DFT results

## α-cristobalite SiO2(101) with 4.9 single silanols per nm², band of the bend of OH bonded to Si (mixed with the Si-O stretch of OH bonded to Si; one mode per cell) at the reacting site after the step O-HfBr3* + H2S → O-HfBr2(SH)* + HBr (earlier: HfBr4 binds at O-H and loses Br as HBr), 1.6 nm² cell
r2SCAN+rVV10 results
remark: not checked against measurements; the product may have lower forms
infrared intensity (per cell, field normal to the surface): 6.7 km/mol